According to r2SCAN, a near-interfacial regular Si-O bond in model 2 of the amorphous SiO<sub>2</sub>/InGaZnO<sub>4</sub> stack, both layers being amorphous (0.8 Å into the amorphous SiO2 from interface 2, total charge 0, reaction: Si-O + H2O → Si-OH + H-O) (remark: one path at one site in one model; an end point may not be fully relaxed; the path dips below its end; not checked against measurements) has a reaction energy of 0.92 eV.

At the r2SCAN+rVV10 level, V_O near the interface of orthorhombic HfO<sub>2</sub> with its (100) face on amorphous SiO<sub>2</sub> (0.7 Å into the orthorhombic HfO2 from interface 1, total charge 0, reaction: among the atoms of the O vacancy + H2, a step that breaks O-Si and forms Hf-O and Hf-H) (remark: one path at one site in one model; the start was held apart, and is no minimum; not checked against measurements) shows a reaction energy of -1.20 eV.

According to RPBE, a Si dangling bond bonded to two O atoms and one Si atom near the interface between SiO<sub>2</sub> and Si(110) (1.4 Å into the amorphous SiO2 from interface 1, total charge 0, reaction: Si• + H2O → Si-OH + H) (remark: one path at one site in one model; the released atom ends up bonded, not free; an end point may not be fully relaxed; the path dips below its start; not checked against measurements) has a reaction energy of -0.47 eV.

At the HISS level, oxygen vacancy near the a-HfO<sub>2</sub>/a-InGa<sub>3</sub>Zn<sub>2</sub>O<sub>8</sub> interface (1.0 Å into the amorphous HfO2 from interface 1, total charge +2, reaction: H in the O vacancy + H on a nearby anion → the vacancy + H2) (remark: one path at one site in one model; the H2 is bound to the site; the end is hardly a minimum; the reactants have a lower arrangement; not checked against measurements) shows a reaction energy of 0.70 eV.

At the HISS level, an As dangling bond (backed by one Al, one Ga and one In) near the interface of Al2O3 on As-terminated In0.5Ga0.5As(001) (1.0 Å into the In0.5Ga0.5As from interface 2, the lower As-terminated (001) face of In0.5Ga0.5As against Al2O3, total charge 0, reaction: As-H + H′2 → As-H′ + HH′) (remark: one path at one site in one model; an end point may not be fully relaxed; the path dips below its end; not checked against measurements) shows a reaction energy of 0.00 eV.

According to HSE06, •Si≡(Ge,O,Si) dangling bond near the interface of the HfO<sub>2</sub>/SiO<sub>2</sub>/Si<sub>0.75</sub>Ge<sub>0.25</sub>(001) stack with the Si<sub>0.75</sub>Ge<sub>0.25</sub> strained to Si (0.6 Å into the Si0.75Ge0.25 from interface 1, the upper (001) face of Si0.75Ge0.25 against SiO2, total charge 0, reaction: Si-H + HF → Si-F + H2) (remark: one path at one site in one model; not checked against measurements) has a reaction energy of -1.55 eV.

At the r2SCAN level, a C dangling bond (backed by three Si, a C adatom over a second-layer C) near the interface of nitrided SiO2 on the polar faces of 4H-SiC (0.5 Å into the amorphous SiO2 from interface 1, the Si face, (0001), of 4H-SiC against nitrided SiO2, total charge +1, reaction: C-H + H on an anion → bare C + H2) (remark: one path at one site in one model; the bonds that change differ from those named; an end point may not be fully relaxed; the path dips below its start; the reactants have a lower arrangement; the same calculation in HSE06 missed its lab check) shows a reaction energy of 0.08 eV.

According to r2SCAN, an N dangling bond bonded to two Si, close to the interface of Si<sub>3</sub>N<sub>4</sub> on polar GaN faces (2.4 Å into the amorphous Si3N4 from interface 2, the N face, (000-1), of GaN against Si3N4, total charge 0, reaction: N-H + H′2 → N-H′ + HH′) (remark: one path at one site in one model; an end point may not be fully relaxed; the path dips below its start; not checked against measurements) has a reaction energy of 0.00 eV.

According to r2SCAN+rVV10, dangling bond on a silicon atom with two Si and one O nearest neighbors, in the vicinity of the interface of the Si(001)/SiO<sub>2</sub>/HfO<sub>2</sub> stack (0.5 Å into the Si from interface 4, the lower (001) face of Si against SiO2, total charge 0, reaction: among the atoms of Si-H + HF, a step that breaks Si-H, O-H and Hf-F and forms Si-F, Hf-H and H-H) (remark: one path at one site in one model; the start differs between HSE06 and r2SCAN; not checked against measurements) has a reaction energy of -0.96 eV.

At the HISS level, an N dangling bond bonded to two Si, close to the interface of Si<sub>3</sub>N<sub>4</sub> on polar Al<sub>0.25</sub>Ga<sub>0.75</sub>N faces (3.3 Å into the amorphous Si3N4 from interface 2, the N face, (000-1), of Al0.25Ga0.75N against Si3N4, total charge 0, reaction: N• + H2 → N-H + H) (remark: one path at one site in one model; the released atom ends up bonded, not free; an end point may not be fully relaxed; the path dips below its end; the reactants have a lower arrangement; not checked against measurements) shows a reaction energy of -1.81 eV.

At the r2SCAN level, an Ga3≡N• dangling bond near the SiO<sub>2</sub>/polar GaN interfaces (1.0 Å into the GaN from interface 2, the N face, (000-1), of GaN against SiO2, total charge 0, reaction: among the atoms of N-H + H′2, a step that breaks H-H and forms N-H and Si-H) (remark: one path at one site in one model; not checked against measurements) shows a reaction energy of 0.14 eV.

According to HSE06, an O vacancy near the interface of Al2O3 on Ge(001) (0.4 Å into the amorphous Al2O3 from interface 1, the upper (001) face of Ge against Al2O3, total charge +1, reaction: H in the O vacancy → the vacancy + H on a nearby anion) (remark: one path at one site in one model; an end point may not be fully relaxed; may include a change elsewhere in the stack; the path dips below its end; the products have a lower arrangement; not checked against measurements) has a reaction energy of 0.79 eV.